Task: estimate the HSE06 + SOC result for n-type conduction in Pd(SO4)2 (C2/m, monoclinic).
Answer: thermopower at 900 K for a doping level of 1e+18 cm⁻³ -784 μV/K, thermopower at 900 K for a doping level of 1e+19 cm⁻³ -585 μV/K, thermopower at 900 K for a doping level of 1e+20 cm⁻³ -388 μV/K and thermopower at 900 K for a doping level of 1e+21 cm⁻³ -194 μV/K

Task: estimate the r2SCAN+rVV10 result for tetragonal BiOBr (P4/nmm) (at 300 K).
Answer: κ_L,a 4.9 W/mK, LTC along the b-axis 4.9 W/mK and κ_lat (c axis) 0.96 W/mK

Task: estimate the DFT-r2SCAN result for orthorhombic inverse perovskite Ca3GeO (Pnma, orthorhombic).
Answer: per-axis rms displacement of Ca atoms from equilibrium at 298 K 0.108 Å, per-axis rms displacement of Ge atoms from equilibrium at 298 K 0.095 Å and per-axis rms displacement of O atoms from equilibrium at 298 K 0.081 Å

Task: estimate the DFT-r2SCAN result for La2CuP2O (C2/m, monoclinic).
Answer: per-axis rms displacement of La atoms from equilibrium at 298 K 0.076 Å, per-axis rms displacement of Cu atoms from equilibrium at 298 K 0.095 Å, per-axis rms displacement of P atoms from equilibrium at 298 K 0.088 Å and per-axis rms displacement of O atoms from equilibrium at 298 K 0.087 Å

Q: What does PBEsol on HSE06 bands give for n-type conduction in Ca2SnO4 (Pbam, orthorhombic)?
A: The 300 K effective mass for conductivity in the a direction is 0.43 m_e, the conductivity effective mass along b at 300 K is 0.45 m_e and the m*_cond (∥ c, 300 K) is 0.32 m_e.

Q: What does DFT-r2SCAN give for larnite (Ca2SiO4) (temp. 600 K)?
A: The κ_L,a is 1.8 W/mK, the LTC along the b-axis is 2.2 W/mK and the κ_lat (c axis) is 1.7 W/mK.

Q: What does DFT-r2SCAN give for FeNi3 (P63/mmc)?
A: The vibrational contribution to the free energy at 50 K is 39 meV per atom, the vibrational contribution to the free energy at 100 K is 38 meV per atom, the vibrational contribution to the free energy at 200 K is 25 meV per atom, the vibrational contribution to the free energy at 298 K is 2 meV per atom, the vibrational contribution to the free energy at 600 K is -110 meV per atom and the vibrational contribution to the free energy at 1000 K is -317 meV per atom.

Q: What does DFT-r2SCAN give for Gd2SCl4 (C2/c, monoclinic) (remark: without LO-TO splitting)?
A: The maximum zone-center phonon frequency (no LO-TO splitting) is 305 1/cm.